At the PBEsol level, tantalum at the coincidence-lattice interface of rhodium (111) with the titanium-terminated (111) face of TiN (one solute atom per 1.00 nm², matched at 16:13 surface cells, rotated by 13.9°, TiN strained by -0.4% and -0.4%) (remark: the same calculation in r2SCAN missed its lab check; an idealized interface, with no sites tried inside the TiN; the conductor would break within itself first) shows a free-surface minus interface segregation energy per solute atom (Rice-Wang, negative = embrittling), with the solute on the TiN fracture surface of 4.36 eV.
At the harmonic transition-state theory on r2SCAN+rVV10//rev-vdW-DF2 level, MoO2Br2(ads) → MoOBr2(ads) + O(ads) on Mo(321) at a NH precoverage of 12.6 nm⁻² (1.11 nm² cell) (remark: the same calculation in rev-vdW-DF2 missed its lab check on clean surfaces' barriers; the barrier may be far too high, as the top wasn't joined to the reactant; no saddle, as the path falls straight to the products; may be too fast, as any rise to the separated fragments isn't counted) shows a log10 of the reactive sticking probability at 300 °C, assuming no blocking by the layer of 0.0.
According to PBEsol, Sn-alloyed SrHfO3 perovskite with 4 Sn on the Hf sublattice per 8 formula units (one quasi-random cell, stress-free, space group P-1, pseudocubic axes a ≤ b ≤ c) (remark: the same calculation in PBEsol on the r2SCAN+rVV10 structure missed its lab check) has an ε∞,aa of 4.35, an ion-clamped dielectric constant along b of 4.38 and a high-frequency dielectric constant along c of 4.38.
According to r2SCAN on HSE06 geometries, Te_O in m-HfO2 (charge +1, spin 1/2, on the O site with 3 Hf at a mean 2.08 Å, about C1 symmetry, nucleus: O with 3 Hf at 2.09 to 2.34 Å, 2.43 Å from the atom with the most spin) (remark: this charge is never the stable one) has an eQV_zz/h at the ¹⁷O nucleus of 1.65 MHz and a N↑ − N↓ in the atom's Voronoi cell of 0.139 electrons.
At the harmonic transition-state theory on rev-vdW-DF2 level, the step Al(N,N'-dimethylacetamidinate)(CH3)* → Al(CH3)* + N,N'-dimethylacetamidinate* on Co(0001) (Me-amd: N,N'-dimethylacetamidinate) (remark: this method missed its lab check on barriers) shows a lg(k_fwd/s⁻¹) at 200 °C of 8.6, a lg(k_fwd/s⁻¹) at 300 °C of 9.2, a lg(k_fwd/s⁻¹) at 400 °C of 9.6 and a log₁₀(k_−1/s⁻¹), reverse step, per site with θ = 1 for each reacting adsorbate, T = 300 °C of 10.5.
At the transition-state theory on RPBE//r2SCAN+rVV10 level, the ligand transfer F* + SiCl4 → Cl* + SiFCl3, which hands Cl to the added Zr atom (originally bonded to 6 F; already with 2 Cl in place of as many F) on β-ZrF4(100) with one added ZrF4 unit (1.54 nm² cell) (remark: r2SCAN+rVV10 missed its lab check on barriers) shows a log10 of the rate in s⁻¹ at which a free site reacts over the barrier with the gas at 1 Torr, 150 °C of -23.5, a log10 of the rate in s⁻¹ at which a free site reacts over the barrier with the gas at 1 Torr, 250 °C of -19.0 and a log10 of the rate in s⁻¹ at which a free site reacts over the barrier with the gas at 1 Torr, 350 °C of -15.9.
At the HISS level, an As dangling bond (backed by one As, one Ga and one In) near the interface of Al2O3 on As-terminated In0.5Ga0.5As(001) (1.4 Å into the In0.5Ga0.5As from interface 2, the lower As-terminated (001) face of In0.5Ga0.5As against Al2O3, total charge 0, reaction: As-H + H′2 → As-H′ + HH′) (remark: one path at one site in one model; an end point may not be fully relaxed; more than one step, with one saddle converged; the path dips below its start; not checked against measurements) shows a forward barrier height of 1.04 eV.
At the r2SCAN+rVV10 level, a lone zinc adatom on otherwise adsorbate-free β-Si3N4(0001) (remark: the adatom is metastable, as it's lower once it enters or rearranges the surface; it lies within the top layers, so is no ordinary adatom; relaxed in another spin state, of nearly the same energy; the surface is metastable, as it has a lower form) shows a d(ad–N), shortest, most stable site of 2.01 Å, a height above the topmost atom of the clean surface at the most stable adsorption site of -0.15 Å, a Bader charge at the preferred adsorption site of 1.10 e and a magnitude of the adatom's Hirshfeld magnetic moment (spin only) at the lowest-energy site of 0.06 μB.
According to optB88-vdW//rev-vdW-DF2, the reaction Ru(MeCp)2* → Ru(MeCp)* + (MeCp)* on Ru(0001) precovered with 10.1 H per nm² (1.59 nm² cell) (remark: the same calculation in rev-vdW-DF2 missed its lab check on clean surfaces' barriers; the search may have missed a lower arrangement of the layer; DFT didn't follow the whole path) has an energy barrier for the surface reaction from the adsorbed initial state of 1.47 eV and an ETS − E(gas-phase reactant) of 0.36 eV.
At the r2SCAN level, Sc_Hf-H_i in ordered Hf0.5Zr0.5O2 (space group Pc) (an ordered alloy, in its lowest form at each charge) (remark: the supercell may bias an open shell's anisotropy; not checked against measurements) shows a gradient of formation energy against tensile biaxial strain, (001) plane, charge +1, p-type limit (EF at VBM) of -2 meV/% and a linear coefficient of E_f(ε) for uniaxial stress in the [100] direction, ε > 0 in tension, charge state +1, εF at the VBM of 7 meV/%.
At the optB88-vdW//rev-vdW-DF2 level, the reaction Co(iPr-dad)2* → Co(CH3CH(CH3)NCHCNCH(CH3)CH3)(iPr-dad)* + H* on Co/Si-terminated CoSi(100) precovered with 1.9 N(CH3)2 per nm² (1.56 nm² cell, iPr-dad: 1,4-diisopropyl-1,4-diazabutadiene) (remark: the same calculation in rev-vdW-DF2 missed its lab check on clean surfaces' barriers) shows an energy barrier for the surface reaction from the adsorbed initial state of 0.48 eV and a ΔΔE_TS (covered − clean, each vs. gas phase) of 0.33 eV.
At the HSE06 level, Co_i in 3C-SiC (space group F-43m) (in the lowest form on its migration path) (remark: not checked against measurements) shows an isotropic elastic dipole in charge state +1 with the Fermi level at the VBM (positive for lattice expansion) of 14.3 eV.
According to ωB97X-D3(BJ), the gas-phase insertion Ti(CH3)2Cp2 + SiCl2 → Ti(SiCl2CH3)(CH3)Cp2 has a ΔSr(T = 298 K, P = 1 bar) of -191.0 J/(mol K) and a ZPE contribution to the enthalpy of reaction of 10.5 kJ/mol.
At the HSE06-D3(BJ)//r2SCAN+rVV10 with a ωB97M-V cluster correction level, the etch step (*Si)Si(OH)3 + HF(g) → *SiH + SiF(OH)3(g) (HF breaking the last Si-Si back bond; once the site has reacted with 2 H2O) on slab of Si(110) whose top-layer atoms are each capped with one H (1.25 nm² cell) (remark: r2SCAN+rVV10 missed its lab check on barriers; may include the relief of strain in an etched pit) shows a backward barrier from the surface-bound products of 4.50 eV.
At the HSE06 on r2SCAN geometries level, an In atom (bonded to 6 O; to 5 O without the defect; 2.83 Å from the defect) at an O vacancy holding one H (charge -1; as H on metal; the missing O was bonded to 2 In and 1 Ga; nearest metals In at 1.9 Å, In at 1.9 Å, Ga at 1.9 Å, In at 3.3 Å and Ga at 3.5 Å) in amorphous In-Ga mixed oxide with a molar In-to-Ga ratio of 1:2 (remark: such values missed their lab check, which had only other elements; a learned potential made the glass; metals trap two of the electrons, and in HSE06 such forms are almost never as stable as charge +1) shows a C_Q (e²qQ/h) of ¹¹⁵In of 291 MHz.
At the r2SCAN+rVV10 level, the 180° DW on (21-30) in wurtzite-type CuBr (an IDB* with a kink every 2½ cells, whose step moves those kinks, at -3% biaxial strain across the polar axis) (remark: this method missed its lab check) shows an interfacial expansion normal to the DW of -24 pm.
At the TASK on r2SCAN geometries level, CdS:Ga (wurtzite, P63mc) with Ga_Cd on 6.25% of the Cd sublattice, 1.2×10²¹ cm⁻³ (periodic array of neutral dopants, at the undoped r2SCAN+rVV10 lattice, no spin-orbit coupling) (remark: not checked against measurements) shows a spectral weight of the unfolded band at the Fermi surface of 52 %, a Ga character of the band at the Fermi surface of 28 % and a pre-doping band weight on the replaced atom at EF of 3.3 %.
According to ωB97M-V/C-PCM//B3LYP-D4, the breaking of the Nb-O bond in a cluster model of Nb2O5, NbO(OH)2-ONbO(OH)2, on reaction with HF2⁻ in the aqueous phase (3 further explicit waters, etchant at 1 mol/L, an alternative to the lowest path found, a path on which the metal first binds the new group) (remark: this method missed its lab check; rough, as a constrained structure stands in for a saddle; the metal has fewer neighbors than in many solids, so may react far more easily than its film; the metal may hold too few waters; ωB97M-V's barriers on metals are below measured ones; forms with a further bridge, which can be much lower, were left out) has an activation free energy at 25 °C (largest rise from the reactants or any earlier minimum) of 66.4 kJ/mol.
According to RPBE at r2SCAN's lattice, N_As-v_As in zinc-blende GaAs (space group F-43m) (charge +3, Cs symmetry, local vibrational mode: the highest of 3, mainly a stretch of Ga-N) has a harmonic vibrational frequency (64-site supercell, single k-point) of 526 cm-1.
At the LAK on r2SCAN geometries level, an In atom (bonded to 5 O; 2.44 Å from the defect) at an O vacancy (charge +2; the missing O was bonded to 3 In; nearest metals In at 2.2 Å, In at 2.3 Å, In at 2.4 Å, Ga at 3.6 Å and Ga at 3.8 Å) in amorphous In-Ga mixed oxide with a molar In-to-Ga ratio of 3:1 (remark: such values missed their lab check, which had only other elements; a learned potential made the glass; includes a lasting rearrangement of the glass) shows a C_Q (e²qQ/h) of ¹¹⁵In of 286 MHz.
At the RPBE level, a single W adatom on two layers of pseudomorphic W on Ta(110) (remark: the same calculation in r2SCAN+rVV10 missed its lab check on metal adatoms; the added element's arrangement is assumed) shows an E_ads (vs. isolated atom, negative = bound) of -6.324 eV.
According to rev-vdW-DF2, C2H5* on Rh(111) bearing 2.5 pre-adsorbed N,N′-dimethylacetamidinate (Me-amd) ligands per nm² (1.57 nm² cell, Me-amd: N,N'-dimethylacetamidinate) has a Bader net charge Q_ads of -0.18 e, a Δφ on adsorption of 0.00 eV and an ω_max of the adsorbate (harmonic) of 2992 cm-1.
At the RPBE//r2SCAN+rVV10 level, the reaction WF6 → WF5* + F* (dissociative adsorption) on InP(110) clean surface (1.47 nm² cell) (remark: not checked against measurements) shows an E_ads of the unreacted molecule (negative = bound) of 0.38 eV and a reaction energy relative to the separated reactants of 0.48 eV.
According to PBEsol, the band of the twist of CH2 bonded to two C (mixed with the bend of CH bonded to two C and Ir; wag of CH2 bonded to two C; 5 modes per cell) at the reacting site after the step O-H* + Ir(EtCp)(cod) → O-Ir(cod)* + EtCpH (cod = 1,5-cyclooctadiene) on OH-terminated α-cristobalite SiO2(101) with 4.9 single Si-OH groups per nm² (1.6 nm² cell) (remark: not checked against measurements; another conformer than in r2SCAN+rVV10; the product may have lower forms; rough, from few k-points) has an IIR per cell (in-plane, x + y) of 5.9 km/mol.
At the HSE06 level, Cd_C in cubic diamond (C) (charge -1, spin 1/2, about C3v symmetry, nucleus: C with 4 C at 1.52 to 1.55 Å, 2.29 Å from the atom with the most spin, mean of 3 alike) shows a ¹³C hyperfine tensor eigenvalue with the smallest absolute value of 29.2 MHz, an A(¹³C) principal value (second largest in magnitude) of 29.5 MHz, a largest-magnitude principal value of the ¹³C hyperfine tensor of 42.8 MHz and a core polarisation term of the ¹³C isotropic HFCC of -4.01 MHz.
According to HSE06 (relaxed in HSE06), interstitial hydrogen in amorphous indium germanium oxide (In:Ge = 5:1) (mean over samples) (remark: a learned potential made the glass; not checked against measurements; the RPA puts such levels lower in energy) has an Ec − E(+1/-1) between the ground-state sites of the two charge states (q = -1: hydride only) of -1.19 eV.
According to r2SCAN+rVV10, anatase TiO2 with 2 W for Ti and 1 Ti vacancy in 16 formula units (lowest arrangement found, stress-free, space group C2) (remark: not checked against measurements) has an O-projected weight of the valence band edge of 0.97, a Ti contribution to the conduction band minimum of 0.81, a W contribution to the conduction band minimum of 0.14 and an O contribution to the conduction band minimum of 0.05.
At the HSE06 level, an N vacancy near the interface of SiO2 on Si3N4 (model 2) (2.2 Å into the amorphous Si3N4 from interface 2, at a site bonded to 3 Si) (remark: one site in one model; one charge is only metastable; the glass itself may hold the carrier; this method missed its lab check; includes rebonding) shows a charge transition level above the a-Si3N4 VBM for -2 → -1, at the fixed geometry of the initial charge state of 3.10 eV, a reorganization energy in the final charge state, q = -2 → -1 of 1.43 eV and a configuration-coordinate difference ΔQ between the -1 and -2 charge states of 13.1 amu^½ Å.
According to PBEsol, Ru diffusion along the coincidence interface of Rh(111) with Ta-terminated WC-type TaN(0001) (matched at 16:13 surface cells, rotated by 13.9°, TaN strained by 1.5% and 1.5%) (remark: the same calculation in r2SCAN missed its lab check; an idealized interface; not relaxed in its magnetic state) has an activation energy difference relative to bulk diffusion, along the easiest direction of -1.12 eV and an activation energy in the easiest direction minus the bulk value, plus the segregation energy of -1.06 eV.
At the CCSD(T)//ωB97X-D3(BJ) level, the ligand redistribution TaH2Cl3(g) + SiH4(g) → TaH3Cl2(g) + SiH3Cl(g) (remark: not checked against measurements; its basis overbinds saddles with such heavy atoms, so the barrier is probably too low) shows a 298 K activation enthalpy for the singlet channel measured from the separated-reactant asymptote of 75.0 kJ/mol.
According to r2SCAN+rVV10, CaTiO3 (perovskite, 8 f.u. cell, 4 Nd in place of Ca, 4 Al in place of Ti) (one quasi-random cell, stress-free, space group P1) (remark: not checked against measurements) has an effective co-ordination number of neodymium of 9.2, a Δr_max(Nd) from the ideal site of 0.17 Å, a mean Ti–X distance (X = bonded atom) of 1.939 Å, a minimum Ti bond distance d_min of 1.880 Å, an effective co-ordination number of titanium of 5.9 and a Δr_max(Ti) from the ideal site of 0.07 Å.
At the PBE0-D3(BJ)/SMD//B3LYP-D4 level, the aqueous cleavage of the Si-O bond of Si(OSiH3)2(OH)-OH (a cluster model of SiO2) by HF2⁻ with NH4⁺ (3 further explicit waters, etchant at 1 mol/L, its parts already together, associative path) (remark: this method missed its lab check; the change with temperature is unreliable) shows a common logarithm of the transition-state theory (TST) rate per bond per second with 1 molar pre-associated etchant at 80 °C of 2.7.